{"compound": "orthorhombic Al9BaFe2H2", "space_group": "Cmmm", "method": "r2SCAN", "mass per unit volume [g/cc]": 3.74, "cohesive energy E_c [eV per atom]": 3.73, "electronic DOS g(E_F) [per eV per atom]": 0.161}
{"compound": "rhombohedral LaS2U", "space_group": "R-3m", "method": "r2SCAN", "mass per unit volume [g/cc]": 7.65, "energy above the convex hull of competing phases [meV atom⁻¹]": 25, "cohesive energy E_c [eV per atom]": 5.90, "electronic DOS g(E_F) [per eV per atom]": 0.59}